Calculated properties

DFT-PBE predicts that TiTaC2 (P4/mmm) (on the lattice of VTaC2) has a density of states within about 0.2 eV of the Fermi level of 0.286 states/eV per atom and a mean Fermi velocity of 6.965 10⁵ m/s.